crystal  space group  system  functional  energy of substitution [eV]
Mo₆IrPt  Pm3̄, No. 200  silver on the platinum site, sublattice concentration 1/4  PBEsol  1.93